Simulation summary

## monoclinic NaSbSe₂ [C2/m]
PET-OMat-S (machine-learned potential) results
mean atomic volume: 26.5 A^3/atom

## trigonal AlBPSb [P3m1]
DFT (r2SCAN) results
mean atomic volume: 19.5 A^3/atom

## rock-salt YBi [Fm-3m]
DFT-LDA results
mean atomic volume: 29.5 A^3/atom

## tetragonal MgSc₂Pd₃ [P4/mmm]
DFT (PBEsol) results
mean atomic volume: 16.8 A^3/atom

## tetragonal Pt₂Cu₃ [P4₂/m]
r2SCAN+SOC results
mean atomic volume: 13.1 A^3/atom

## monoclinic Ta₂CrFe₂Ru [C2/m]
DFT (PBEsol) results
mean atomic volume: 13.4 A^3/atom

## L12 Ni₃Ge
TM results
mean atomic volume: 10.9 A^3/atom

## In2Ir2O7 [Fd-3m]
hybrid DFT (HSE06) results
mean atomic volume: 11.3 A^3/atom

## tetragonal HfZrPd₁₂In₂ [I4/mmm]
DFT (r2SCAN) results
mean atomic volume: 15.9 A^3/atom

## tetragonal ScHfIr₂ [I4/mmm]
DFT (PBEsol) results
mean atomic volume: 16.6 A^3/atom

## orthorhombic Ti₂MoGe₂Si₄ [C222]
PET-OMat-S (machine-learned potential) results
mean atomic volume: 14.5 A^3/atom

## orthorhombic V₅InBC [Imm2]
DFT (PBEsol) results
mean atomic volume: 12.2 A^3/atom